Computed values

crystal & symmetry & case & method & remark & result & expt. \\
\hline
rhombohedral InAu₂Ba & R3̄m & Sr-on-Ba substitution, 1 of 8 replaced & optB88-vdW & doubtful: it includes the strain energy of another functional's geometry & ΔE_sub 0.07 eV & - \\
monoclinic Zr₂Sc₂N₃ & C2/m & (001) facet, thickness t = 10.9 Å & SOGGA & doubtful: it includes the strain energy of another functional's geometry & surface energy γ 2.22 J m-2 & - \\
tetragonal V₅B₂C & I4/mcm & - & DFT-HSE06 & - & DOS near EF (about ±0.4 eV) 0.320 states/eV per atom; shear modulus (VRH average) 226.5 GPa; E_VRH 541.5 GPa; elastic modulus C11 640.8 GPa; elastic modulus C12 93.27 GPa; elastic modulus C13 168.7 GPa & - \\
tetragonal Ir₂TaTi₅ & P4̄m2 & neutral Ti-site vacancy (site 2 of 2), 32-atom host supercell & optPBE-vdW & - & DOS near EF (about ±0.4 eV) 1.180 states/eV per atom & - \\
PtZn3 & I4/mmm & - & DFT (LDA) & doubtful: it includes the strain energy of another functional's geometry & enthalpy of formation -0.40 eV/atom & - \\
rhombohedral Al₅In₂P₄As₃ & R3m & neutral P antisite on the Al site (site 1 of 5), 42-atom host supercell & DFT-PBEsol & - & calculated largest gap near EF 0.294 eV; calculated highest occupied to lowest unoccupied eigenvalue gap 0.294 eV & - \\
akimotoite (MgSiO3) & R-3 & Fe substituting for Si, 25% Fe & DFT-HSE06 & doubtful: the result may owe much to the strain of another method's geometry & calculated largest gap near EF 3.128 eV; calculated highest occupied to lowest unoccupied eigenvalue gap 3.128 eV & undoped MgSiO3 (enstatite, Pbca): band gap 8.8 eV (300 K, normal-incidence specular reflectance) \\
orthorhombic Zr₂Hf₄C₃N₃ & Pmm2 & neutral N-site vacancy (site 2 of 3), 24-atom supercell, elemental reference states & r2SCAN+SOC & - & energy of formation 3.57 eV & - \\
tetragonal Pd₉V₂Mg & P4/mmm & neutral Mg-site vacancy, 48-atom supercell, elemental reference states & DFT-PBEsol & - & energy of formation 3.17 eV & - \\
monoclinic CuAu₇Ag₂ & Pm & - & r2SCAN+SOC & doubtful: it includes the strain energy of another functional's geometry & excess enthalpy over a mechanical mixture of P2/m Ag₉Cu and P2/m Au₉Cu -44.51 meV/atom & - \\
cubic platinum digermanide (PtGe₂) & Fm3̄m & (110) facet, thickness t = 10.6 Å & DFT-PBEsol & - & DOS near EF (about ±0.2 eV) 0.381 states/eV per atom & - \\
tetragonal Al₂InZr & I4̄m2 & (100) facet, thickness t = 6.0 Å & DFT-r2SCAN & - & calculated energy band gap 0.00 eV & - \\
Ti8AlSb2 & C2/m & - & PET-MAD-S 1.6 (machine-learned potential) & - & atomic volume 18.0 Å^3/atom & - \\
trigonal CaBa₂S₃ & P3̄m1 & Cs-on-Ba substitution, 1 of 8 replaced & SG4 & - & ΔE_sub 3.92 eV & - \\
monoclinic Bi₃In₃TeSe₅ & Cm & - & DFT-r2SCAN & doubtful & static k value 63.5 & - \\
triclinic Al₂GaAs₂Sb & P1 & neutral Ga antisite on the As site (site 2 of 4), 48-atom host supercell & DFT-r2SCAN & - & mean outward relaxation of the nearest neighbours around the defect -0.032 Å; largest atomic shift in the host crystal 0.115 Å & - \\